reaction Cu(acac)2* → Cu(acac)* + acac* on Al-terminated θ-CuAl2(001) precovered with 1.6 CH3CH(CH2)CH3 per nm², 1.83 nm² cell, acac: acetylacetonate by harmonic transition-state theory on optB88-vdW//rev-vdW-DF2 (remark: the same calculation in rev-vdW-DF2 missed its lab check on clean surfaces' barriers; the surface itself rearranges; counts from the reactant's rearranged layer; no saddle, as the path falls straight to the products; may be too fast, as any rise to the separated fragments isn't counted) => log₁₀ of the reaction probability per gas-surface collision at 300 °C, without blocking by the layer 0.0
reaction Ir(MeCp)(cod)* → Ir(cyclo[CCH2CH2CHCHCH2CH2CH])(MeCp)* + H* on Ir(111) precovered with 0.6 (MeCp) per nm², 1.61 nm² cell, cod: 1,5-cyclooctadiene by harmonic transition-state theory on rev-vdW-DF2 (remark: this method missed its lab check on clean surfaces' barriers; any barrier to entering the layer is left out; may be too fast, as any rise to the separated fragments isn't counted) => log₁₀ of the reaction probability per gas-surface collision at 300 °C, without blocking by the layer -0.1
the reaction Ru(dmpd)2* → Ru(CH3C(CH)CHC(CH2)CH3)(dmpd)* + H* on Ru(0001) precovered with 3.8 NH per nm², 1.59 nm² cell, dmpd: 2,4-dimethylpentadienyl by harmonic transition-state theory on rev-vdW-DF2 (remark: this method missed its lab check on clean surfaces' barriers; the barrier may be too low, as DFT didn't follow the whole path; any barrier to entering the layer is left out; may be too fast, as any rise to the separated fragments isn't counted) => log₁₀ of the reaction probability per gas-surface collision at 300 °C, without blocking by the layer -1.9
the reaction MoCl5* → MoCl4* + Cl* on Si-terminated tetragonal MoSi2(112) precovered with 7.3 H per nm², 1.24 nm² cell by harmonic transition-state theory on RPBE//rev-vdW-DF2 (remark: the surface itself rearranges; the layer rearranges into a higher form than its reference, and a lower one may exist; may be too fast, as any rise to the separated fragments isn't counted) => log₁₀ of the reaction probability per gas-surface collision at 300 °C, without blocking by the layer -5.2
CO* dissociation to C* and O* on Mo(110) at a precoverage of 7.1 CO nm⁻², periodic surface cell of 1.12 square nanometres by harmonic transition-state theory on RPBE//rev-vdW-DF2 (remark: the barrier may be too high, as the path starts above the reactants' lowest state; any barrier to entering the layer is left out) => log₁₀ of the reaction probability per gas-surface collision at 300 °C, without blocking by the layer -7.5
reaction Rh(acac)(cod)* → Rh(CH3C(O)CHC(CH2)O)(cod)* + H* on Rh(111) precovered with 10.2 Si per nm², 1.57 nm² cell, acac: acetylacetonate, cod: 1,5-cyclooctadiene by harmonic transition-state theory on rev-vdW-DF2 (remark: this method missed its lab check on clean surfaces' barriers; the barrier may be far too high, as the path may not begin at the reactant's lowest pose; only an estimate, as no saddle converged; may be too fast, as any rise to the separated fragments isn't counted) => log10 of the reactive sticking coefficient at 300 °C 0.0
decomposition of adsorbed Al(acac)I2 to adsorbed Al(acac)I plus one I adatom on the Al/Co termination of CoAl(110), acac: acetylacetonate by harmonic transition-state theory on RPBE//rev-vdW-DF2 (remark: the barrier may be far too high, as the path may not begin at the reactant's lowest pose) => log10 of the reactive sticking coefficient at 300 °C -9.6
AlHF2* → AlHF* + F* on Al/Ir-terminated IrAl(110) by harmonic transition-state theory on rev-vdW-DF2 (remark: this method missed its lab check on barriers; the saddle has no imaginary mode on a rigid slab) => log10 of the reactive sticking coefficient at 300 °C 0.0